crystal & space group & case & functional & tensile surface stress averaged over directions [N/m] \\
\hline
Chevrel-phase Mo6AgS8(10-11) & - & top layer half a plane of Ag, then S & r2SCAN & -0.8 \\
Ti4Sr4O11(100) & Amm2 & top layer half a plane of Sr2O, then O & r2SCAN & 1.0 \\
Bi2Ba(100) & P21/m & top layer Ba, then Bi & r²SCAN+rVV10 & 0.3 \\
MoSi & P4/nmm & (001) surface, ending in Si over Mo & r2SCAN & 0.2 \\
Eu2Ge(001) & Pnma & top layer Eu, then Ge & r2SCAN & 0.1 \\
alpha-PbMgNa2(10-10) & - & top layer half a plane of Mg, then Na2Pb & r2SCAN & 0.4 \\
Mg6Sc2Y(10-10) & P6/mmm & top layer ScMg2, then YMg2 & r2SCAN & 0.6 \\
IrGaO4(110) & I41md & top layer 2 O, then GaIr & r2SCAN & 1.8 \\
In4Te3(100) & Pnnm & top layer In, then InTe3 & r²SCAN+rVV10 & 0.8 \\
K3Ag2F7 & Ccce & (001) surface, ending in 2 F over K3Ag2F3 & r2SCAN & 0.5 \\
Au2BaSbAs(100) & P21/m & top layer Sb, then BaAuAs & r²SCAN+rVV10 & 1.4 \\
Au2CaGe2(001) & I4/mmm & top layer half a plane of Au, then Ge & r2SCAN & 1.0 \\
SnGaCuS4(110) & I-4 & top layer half a plane of GaS2, then CuSnS2 & r2SCAN & 0.5 \\
TiUBaO6(100) & P21/c & top layer Ba, then O & r2SCAN & -1.0 \\
Pt5Co4(301) & I4/mmm & top layer Pt5Co4, then Pt5Co4 & r2SCAN & 2.7 \\
Ag5LaBa2S6(010) & C2/m & top layer Ag5LaBa2S6, then Ag5LaBa2S6 & r2SCAN & 0.2 \\